Computed values

Calculations on gaseous Ta(NEt2) (name: (diethylamido)tantalum) with ωB97X-D3(BJ) yield a Ta-N distance of 1.930 Å.

With PBEsol on r²SCAN geometries, we obtain for substitutional Ag on the Al site (Ag_Al) in copper dialuminide (#140) (chemical-potential range limited by precipitation of the pure elements or by vacancies forming spontaneously, without other compounds as competing phases) (remark: not checked against measurements) a solution energy (Cu-rich, Ag from bulk Ag) of 0.29 eV and a solution energy (Al-rich, Ag from bulk Ag) of 0.55 eV.

Calculations on substitutional W on the B site (W_B) in h-boron nitride (#194) with DD-RSH-CAM yield a distance from the W atom to its nearest neighbour, N (charge +3) of 1.79 Å, a displacement of the W atom from the lattice site (charge +3) of 0.96 Å, a distance from the W atom to its nearest neighbour, N (charge +2) of 1.84 Å, a displacement of the W atom from the lattice site (charge +2) of 1.05 Å, a distance from the W atom to its nearest neighbour, N (charge +1) of 1.89 Å and a displacement of the W atom from the lattice site (charge +1) of 1.15 Å.

With DFT-r2SCAN, we obtain for an O atom (bonded to 1 In and 3 Zn; 2.78 Å from the defect) at an O vacancy holding one H (charge -1; as H on metal; the missing O was bonded to 3 In and 1 Zn; nearest metals In at 1.7 Å, In at 2.3 Å, In at 2.5 Å, In at 2.5 Å and Zn at 3.5 Å) in amorphous indium zinc oxide with an atomic In:Zn ratio of 1:1 (remark: such values missed their lab check; a learned potential made the glass; it may ionize in a larger cell; metals trap two of the electrons, and in HSE06 such forms are almost never as stable as charge +1) a quadrupole coupling C_Q of ¹⁷O of -1.73 MHz and a field-gradient asymmetry η of 0.47.